Computed values

Crystal & Space group & System & Theory & Remark & Result \\
\hline
zinc-blende AlSb & - & antimony-site germanium (Ge_Sb), net charge -1 per defect, number density 1 x 10^20/cm^3, scattering by free charge carriers excluded & HSE06 (partly with r2SCAN force constants) + T-matrix and Boltzmann transport & the same calculation in r2SCAN missed its lab check on dopants that give free carriers; the defect's scattering is probably a little low & lattice thermal conductivity κL at 300 K including only the force-constant perturbation of the defect 60.5 W/m-K \\
the reaction CCHCH2CC* + O* → CCHCHCC* + OH* on Ru(0001) & - & - & r2SCAN+rVV10//rev-vdW-DF2 & not checked against measurements & surface reaction energy ΔE, each adsorbate in its own cell 0.52 eV \\
alpha-quartz SiO2 & P3221, #154 & oxygen self-interstitial (O_i), net magnetization 1 μB (q = +1), 0 μB (q = 0), metastable geometry for q = +1 & HISS & such values missed their lab check & emission bandwidth at 0 K for electron capture by a center of charge +1 0.79 eV \\
Rb–Zr pair (neutral atoms, isolated) & - & lowest electronic state found, relative to the separated-atom limit & scalar-relativistic PBE0 & not checked against measurements & interatomic potential at 1.3 Å 63.05 eV; interatomic potential at 1.4 Å 43.25 eV; interatomic potential at 1.5 Å 29.89 eV; interatomic potential at 1.6 Å 20.53 eV; interatomic potential at 1.8 Å 9.508 eV; interatomic potential at 2 Å 4.268 eV \\
bare Co(0001) & - & reaction HfCl4 → HfCl3* + Cl* at a full inhibitor layer of butanethiol (bound by BuSH → C4H9S* + ½ H2; 6.1 per nm²), less one molecule per cell,, 1.47 nm² cell & r2SCAN+rVV10 & not checked against measurements & ΔEr for forming the adsorbed products from the non-interacting reactants -0.55 eV \\
Al,F-codoped polar orthorhombic ZrO2 (Pca2₁) with Al on 6.25% of cation sites and F on 3.12% of anion sites & - & fully relaxed, one Zr30Al2O62F2 SQS, uniform shift-across (SA) switching path through Pbcm, O passing through the cation planes & HSE06 on r2SCAN+rVV10 geometries & - & calculated energy band gap (at the transition state) 5.50 eV \\
scandium at the [1-10] tilt Σ3 (112) symmetric coincidence-site-lattice grain boundary in BCC Mo & - & 1 solute atom per 0.73 nm² & RPBE & only its sign in r2SCAN was checked against measurements & change in Griffith work of interfacial separation per solute atom (Rice-Wang, negative if embrittling), solute at the energetically preferred site on either fracture surface -1.10 eV \\
amorphous Al2O3 surface bearing 7.2 OH groups per nm² & - & tetrakis(dimethylamido)hafnium adsorbed on a full inhibitor layer of bis(dimethylamino)dimethylsilane (bound by SiMe2(NMe2)2 + H* → SiC4H12N* + C2H7N; 1.8 per nm²), A = 1.11 nm², P = 10 Pa & transition-state theory on rev-vdW-DF2//r2SCAN+rVV10 & not checked against measurements; one patch of a glass that a learned potential made; the slab has a lower form; with estimated vibrations & log10 of the equilibrium site occupancy (fraction of sites) by the intact molecule at 250 °C, neglecting reactions -10.8 \\
HfO2/SiO2 on Si0.75Ge0.25(001) pseudomorphically strained to Si & - & Si atom (bonded to 3 Si at 2.34 to 2.35 Å and 1 Ge at 2.41 Å; 2.4 Å from the defect's centre; 6.0 Å into the Si0.75Ge0.25 from the Si0.75Ge0.25/SiO2 interface at the channel's lower face) at interstitial H (charge -1; 7.5 Å into the Si0.75Ge0.25 from the Si0.75Ge0.25/SiO2 interface at the channel's lower face) in a stack & HSE06 ΔSCF & atoms' shifts narrowly missed their lab check; one small model of the interface; the alloy is an ordered stand-in; the frozen core made Si's shifts 12% too large in test molecules & Si 2p core-level shift relative to the same atom in the defect-free structure -0.31 eV \\
Si & Fd-3m & recoiling Si atom, bonded to 4 Si, 144-atom cell at 0 K, kicked along [0.72 1 0.27], 24° from pointing at a bonded neighbour, on a line that passes 1.0 Å from the Si atom 2.1 Å ahead, one trajectory after a recoil of 20.6 eV & RPBE on r2SCAN geometries & not checked against measurements & trajectory maximum of E_pot − E_pot(perfect crystal) 15.92 eV \\
amorphous InGaZnO4 with a low mass density of 4.75 g cm⁻³ & - & O atom (bonded to 2 In and 2 Zn; 3.55 Å from the defect) at an O vacancy (charge +2; the missing O was bonded to 1 In, 1 Ga and 1 Zn; nearest metals Zn at 2.3 Å, In at 3.3 Å, Ga at 3.3 Å and In at 3.6 Å) & HSE06 on r2SCAN geometries & such values missed their lab check; a learned potential made the glass & ¹⁷O quadrupolar coupling constant C_Q -1.57 MHz \\
substrate-free ZrO2 film 8 cation layers thick, cut parallel to the (011) plane of the monoclinic P21/c crystal & - & 1 H2O adsorbed on each surface per 38 Å² cell & r2SCAN+rVV10 & the same calculation in HSE06 missed its lab check; sensitive to the arrangement of H; the k-mesh can miss a band edge & bulk-referenced ionization potential (average of the two surfaces) 6.16 eV \\